Simulation summary

formula & system & method & remark & quadrupole coupling C_Q of ⁷¹Ga [MHz] \\
\hline
InGaZnO$_4$ in a low-density amorphous state at 5.53 g/cm³ & Ga atom (bonded to 5 O at 1.82 to 2.13 Å), defect-free, quenched sample 6 & LAK on r²SCAN geometries & such values missed their lab check; a learned potential made the glass; the sign means little, as η is near 1 & -21.2 \\